Crystal & Symmetry & System & Method & Remark & Result \\
\hline
α-cristobalite SiO$_2$(101) with a single-silanol density of 4.9 nm⁻² & - & band of the Si-O stretch of O bonded to Hf and Si (mixed with the Hf-O stretch of O bonded to Hf and Si; motion of the slab's own bonds; one mode per cell) at the reacting site after the step O-H* + HfCp(NMe2)3 → O-Hf(C5H5)(NMe2)2* + HNMe2, simulation cell of 1.6 nm² & rev-vdW-DF2 & not checked against measurements; the product may have lower forms & absolute IR intensity A per cell (E-field perpendicular to the surface) 360 km/mol \\
reaction of adsorbed N$_2$H$_4$ with adsorbed O to produce adsorbed NH$_2$NH and OH on the Mo/N-terminated (001) surface of β-Mo$_2$N & - & - & r²SCAN+rVV10//rev-vdW-DF2 & not checked against measurements & energy of reaction with all species adsorbed separately -0.37 eV \\
yttrium-doped Hf$_{0.5}$Zr$_{0.5}$O$_2$ in the polar Pca2_1 phase, Y on 6.25% of cation sites with compensating V_O on 1.56% of O sites & - & (001) layer strained biaxially by +1%, random alloy modelled by a single Hf$_{15}$Zr$_{15}$Y$_2$O$_{63}$ SQS, no domain walls, long axis as 1 and polarization direction as 3, fluorite taken as the nonpolar reference & DFT (PBEsol) & not checked against measurements & elastic modulus C44 79 GPa; elastic modulus C55 71 GPa; elastic modulus C66 103 GPa \\
wurtzite zinc oxide & P6$_3$mc, no. 186 & Zn vacancy adjacent to Li replacing Zn, minimum-energy geometry along the jump path & DFT (r2SCAN) & the pair may not be bound; a rival form or path lies close; an unsure charge correction; not checked against measurements & relaxation volume in charge state -3 with the Fermi level at the valence band maximum -2.0 Å3; trace of the relaxation volume tensor for q = -3, E$_F$ at the CBM -6.9 Å3 \\